First-principles data

* Cr12Co3Ru in Fm-3: SevenNet-0 (machine-learned potential) polycrystalline shear wave velocity 2.747 km/s, Debye temperature from elastic constants 406.5 K
* Mn2Rh3Ge in P-3m1: r2SCAN meta-GGA polycrystalline shear wave velocity 3.124 km/s, Debye temperature from elastic constants 432.7 K